Task: estimate the LDA result for ScPd2Si2 in I4/mmm.
Answer: N(E) within ~0.2 eV of E_F 0.575 states/eV per atom

Task: estimate the PBEsol result for Ba2Sc2P2N in I4/mmm.
Answer: N(E) within ~0.2 eV of E_F 0.488 states/eV per atom, Hill shear modulus 21.75 GPa, Hill-averaged Young's modulus 51.08 GPa, elastic modulus C11 148.7 GPa, elastic modulus C12 37.06 GPa and elastic modulus C13 9.26 GPa

Q: What does r2SCAN+SOC give for ordered Sn0.4Ge0.2Si0.4 in R-3m (+0.8% isotropic strain within the (0001) plane)?
A: The N(E) within ~0.2 eV of E_F is 0.085 states/eV per atom, the total energy per atom referenced to zero strain is 1.252 meV atom⁻¹ and the avg. in-plane stress (+ = tension) is 1.023 GPa.

Q: What does r2SCAN give for Ga3AsSb2 in P3m1?
A: The N(E) within ~0.2 eV of E_F is 0.021 states/eV per atom, the Hill shear modulus is 37.01 GPa, the Hill-averaged Young's modulus is 91.53 GPa, the elastic modulus C11 is 111.6 GPa, the elastic modulus C12 is 32.90 GPa and the elastic modulus C13 is 27.27 GPa.

Q: What does PBEsol give for Ti2CoPb in F-43m (in the unit cell of Ti2CoAl)?
A: The N(E) within ~0.2 eV of E_F is 0.568 states/eV per atom, the average band velocity magnitude at E_F is 1.652 10⁵ m/s, the spin polarisation near the Fermi level is -4.21 % and the largest single-site spin moment (m_max) is 1.421 μ_B.

Q: What does vdW-DF3-opt1 give for Ta2V4C3 in P3m1?
A: The N(E) within ~0.2 eV of E_F is 0.425 states/eV per atom.

Task: estimate the r2SCAN result for Hf2B in R-3m.
Answer: N(E) within ~0.2 eV of E_F 0.505 states/eV per atom

Task: estimate the HSEsol+SOC result for Zr2ZnIn in Cmmm.
Answer: N(E) within ~0.2 eV of E_F 0.564 states/eV per atom and average band velocity magnitude at E_F 4.007 10⁵ m/s